We ran r2SCAN+DMFT on the frontier bands at 600 K with U = 3.2 eV and J = 0.29 eV on Nb1 O6 Sr2 Zr1 in P2_1/c (u: 3.2, j: 0.29, bands: r2scan, kelvin: 600) and found that its instantaneous local magnetic moment along one axis from DMFT on the frontier bands is 1 μB. When K4FeTe3O12 in R3m is calculated with DFT (r2SCAN) (remark: the magnetic order is undecided), the maximum local magnetic moment is 3.81 μB, the μ0M is 0.16 T and the FM stabilisation energy against the most favourable competing order is 1 meV per magnetic atom. We ran HSEsol on CsCdSb in Cmcm and found that its mass per unit volume is 5.45 g/cm3 and its E_compound − E_competing phases is 30 meV/atom. When TlInS2 (thallium indium sulfide) in R-3m is calculated with DFT (r2SCAN), the mass per unit volume is 6.56 g/cm3, the E_compound − E_competing phases is -18 meV/atom and the cohesion energy is 3.30 eV per atom. We ran hybrid DFT (HSE06) on Cs2WS4 (cesium tetrathiotungstate) in Cmc2_1 and found that its theoretical direct band gap is 3.09 eV. We ran HSE06 under pressure (with r2SCAN's cells and pressures) on Au1 F4 Tl1 in P4/mbm and found that its HSE06 bandgap deformation potential dE_g/dlnV is 5.82 eV and its dE_g/d ln V of the lowest direct gap (HSE06) is 6.28 eV. We ran DFT (r2SCAN) on Al1 Fe1 Ga4 Sc1 in P4/mmm and found that its formation enthalpy is -0.35 eV per atom. When N2 Ta3 Zr1 in P4mm (no spin) is calculated with DFT (r2SCAN), the theoretical band gap Eg is 0.00 eV.